Computed values

Calculations on orthorhombic Li4NaF6 (Cmcm) with DFT-r2SCAN yield a ħω_p of 0.98 eV, an rms electron group velocity at E_F of 0.80 ×10⁵ m/s, a figure of merit ρ_0λ of 48.5 ×10⁻¹⁶ Ω m², a minimum plasma frequency of 0.32 eV, an ω_p,max of 1.22 eV and a ρ × λ (best axis) of 32.7 ×10⁻¹⁶ Ω m².

Calculations on tetragonal ZnNi12Ge3 (P4/mmm) with DFT-r2SCAN yield an electron occupation of the 4p subshell per germanium atom of 3.1 and a normalized first moment of the occupied Ge 4p projected density of states about E_F of -4.96 eV.

Calculations on rhombohedral GaPb2NaO6 (R3) with DFT-HSE06 yield a theoretical E_g of 1.5 eV.

Calculations on orthorhombic Rh2Ni5Co (Pbam) with DFT-r2SCAN yield a heat of formation of 0.0 eV per atom.

Calculations on monoclinic SrFeBP2O10H2 (C2/c) with r2SCAN+U yield a heat of formation of -2.4 eV per atom.

With DFT-HSE06, we obtain for TiF3 (Cmmm) a theoretical E_g of 2.4 eV.

With r2SCAN+rVV10, we obtain for triclinic PdAgTe3 (P-1) a nearest-neighbour Pd–Te distance of 2.65 Å and a nearest-neighbour Ag–Te distance of 2.76 Å.

With DFT-r2SCAN, we obtain for monoclinic Ga3InAu (P21/m) an Au-5d N(E_F) per eV per Au atom of 0.095, an In-5s N(E_F) per eV per In atom of 0.10, an In-5p N(E_F) per eV per In atom of 0.28, a Ga-4s N(E_F) per eV per Ga atom of 0.11 and a Ga-4p N(E_F) per eV per Ga atom of 0.29.

With DFT-r2SCAN, we obtain for trigonal Ag2HfP2O8 (P-3) a G-modulus of 18.1 GPa, a Young's modulus E of 50.2 GPa, a Poisson ratio (ν) of 0.39, a density of 5.27 g cm⁻³, a B of 69.7 GPa and an elastic anisotropy (universal index) of 3.8.

Calculations on rhombohedral LaNaTeS (R-3m) with r2SCAN+rVV10 yield a theoretical minimum vertical gap between the valence and conduction bands of 2.92 eV and a theoretical SOC-corrected band gap of 2.38 eV.

With r2SCAN shifted to the HSE06 gap, we obtain for orthorhombic Ag2TmDySe4 (Cmm2) (remark: 4f levels left out) a theoretical optical absorption onset relative to E_g of 0.53 eV, a direct absorption edge (α = 10 μm⁻¹) of 3.07 eV, an α_direct at λ = 589 nm of 0.0084 per μm and an ideal PCE at 0.5 μm absorber thickness (direct transitions only) of 11.1 %.

With DFT-r2SCAN, we obtain for ScRh2Sb (P4/mmm) an electric field gradient V_zz at Sc of -3.35 ×10²¹ V/m², an asymmetry parameter of the electric field gradient at Sc of 0.00, a Sc NQCC (absolute value) of 17.8 MHz, a highest zero-field quadrupole resonance frequency of the Sc nuclei of 3.82 MHz, an electric field gradient V_zz at Rh of -4.04 ×10²¹ V/m² and an asymmetry parameter of the electric field gradient at Rh of 0.90.